DFT results

* tetragonal La₅Zn in P4/mmm: r²SCAN reflectance (450 nm) 67 %, reflectance (550 nm) 64 %, reflectance (633 nm) 63 %, reflectance (650 nm) 64 %
* MgAu3Zn2 in P4/mmm: r²SCAN reflectance (450 nm) 83 %, reflectance (550 nm) 76 %, reflectance (633 nm) 72 %, reflectance (650 nm) 71 %
* rhombohedral CaAu₈Bi₃ in R3m: r²SCAN reflectance (450 nm) 58 %, reflectance (550 nm) 59 %, reflectance (633 nm) 61 %, reflectance (650 nm) 61 %
* orthorhombic Ba₃Pt₃Ga₈ in Immm: r²SCAN reflectance (450 nm) 49 %, reflectance (550 nm) 56 %, reflectance (633 nm) 57 %, reflectance (650 nm) 56 %
* orthorhombic ThCu₃Al₂ in Cmmm: r²SCAN reflectance (450 nm) 59 %, reflectance (550 nm) 60 %, reflectance (633 nm) 59 %, reflectance (650 nm) 59 %
* Sr2Pt3AuGe4 in P-4m2: r²SCAN reflectance (450 nm) 52 %, reflectance (550 nm) 57 %, reflectance (633 nm) 64 %, reflectance (650 nm) 65 %
* Pd3Au2Bi2 in C2/m: r²SCAN reflectance (450 nm) 57 %, reflectance (550 nm) 58 %, reflectance (633 nm) 60 %, reflectance (650 nm) 60 %
* hexagonal GdCuSi in P6₃/mmc: r²SCAN reflectance (450 nm) 32 %, reflectance (550 nm) 37 %, reflectance (633 nm) 56 %, reflectance (650 nm) 58 %
* tetragonal BaCo₆As₄ in I4/mmm: r²SCAN reflectance (450 nm) 40 %, reflectance (550 nm) 47 %, reflectance (633 nm) 53 %, reflectance (650 nm) 54 %
* Sr2Pd4In3 in Cmce: r²SCAN reflectance (450 nm) 50 %, reflectance (550 nm) 58 %, reflectance (633 nm) 63 %, reflectance (650 nm) 64 %
* orthorhombic TaNb₂W₃Mo₆ in Immm: r²SCAN reflectance (450 nm) 56 %, reflectance (550 nm) 53 %, reflectance (633 nm) 58 %, reflectance (650 nm) 59 %
* IrGa2Sn in Cmcm: r²SCAN reflectance (450 nm) 55 %, reflectance (550 nm) 53 %, reflectance (633 nm) 56 %, reflectance (650 nm) 56 %
* β-terbium: r²SCAN reflectance (450 nm) 50 %, reflectance (550 nm) 47 %, reflectance (633 nm) 46 %, reflectance (650 nm) 46 %
* cubic TaNbWRu in F4̄3m: r²SCAN reflectance (450 nm) 60 %, reflectance (550 nm) 64 %, reflectance (633 nm) 70 %, reflectance (650 nm) 71 %
* tetragonal ordered Ta₁.₅Nb₀.₅Fe in P4/mmm: r²SCAN reflectance (450 nm) 54 %, reflectance (550 nm) 54 %, reflectance (633 nm) 59 %, reflectance (650 nm) 60 %
* LaPd2Al4Si in P4/nmm: r²SCAN reflectance (450 nm) 48 %, reflectance (550 nm) 47 %, reflectance (633 nm) 48 %, reflectance (650 nm) 48 %
* Hf4C2BiP in P-6m2: r²SCAN reflectance (450 nm) 47 %, reflectance (550 nm) 57 %, reflectance (633 nm) 56 %, reflectance (650 nm) 57 %
* trigonal Sr₃Pd₂Zn₂P₄ in P3̄m1: r²SCAN reflectance (450 nm) 30 %, reflectance (550 nm) 31 %, reflectance (633 nm) 34 %, reflectance (650 nm) 34 %
* orthorhombic TiNiP₂ in Pnma: r²SCAN reflectance (450 nm) 43 %, reflectance (550 nm) 48 %, reflectance (633 nm) 50 %, reflectance (650 nm) 51 %
* cubic Mg₃GaN in Pm3̄m: r²SCAN reflectance (450 nm) 31 %, reflectance (550 nm) 58 %, reflectance (633 nm) 79 %, reflectance (650 nm) 79 %
* orthorhombic NbMo₅ in Cmmm: r²SCAN reflectance (450 nm) 60 %, reflectance (550 nm) 59 %, reflectance (633 nm) 61 %, reflectance (650 nm) 61 %
* orthorhombic Mg₂CuGa₃ in Pmm2: r²SCAN reflectance (450 nm) 72 %, reflectance (550 nm) 75 %, reflectance (633 nm) 75 %, reflectance (650 nm) 74 %
* tetragonal Sr₂MgCu₃Sb₄ in P4̄m2: r²SCAN reflectance (450 nm) 46 %, reflectance (550 nm) 40 %, reflectance (633 nm) 35 %, reflectance (650 nm) 35 %
* tetragonal Y₅Zn₂Sb in I4/mcm: r²SCAN reflectance (450 nm) 36 %, reflectance (550 nm) 47 %, reflectance (633 nm) 50 %, reflectance (650 nm) 51 %